formula  system  theory  remark  result
monoclinic hafnium dioxide  complex formed by Ca incorporated on the Hf sublattice and Ta incorporated on the Hf sublattice, charge 0, spin 1/2, about C1 symmetry, nucleus: O with 1 O at 2.12 Å and 4 Hf at 2.21 to 2.36 Å, 2.12 Å from the atom with the most spin  PBEsol on HSE06 geometries  this charge is never the stable one  isotropic hyperfine interaction with the oxygen-17 nucleus -50.4 MHz; ¹⁷O anisotropic hfi parameter (A∥ − a)/2 -55.9 MHz; ¹⁷O quadrupole coupling constant -5.30 MHz; spin-up minus spin-down electron count in the atom's Voronoi cell 0.355 electrons
SiO2(101) (α-cristobalite, 4.9 single silanols/nm²)  reaction O-H* + Si2Cl6 + NMe3 → O-Si(SiCl3)Cl2* + NMe3·HCl (first ligand exchange; SiCl3 = trichlorosilyl), 1.63 nm² cell  RPBE//r²SCAN+rVV10  not checked against measurements  E_ads of both molecules co-adsorbed before reaction, negative when bound 0.25 eV; E(separated products) − E(separated reactants) at the best site found -0.29 eV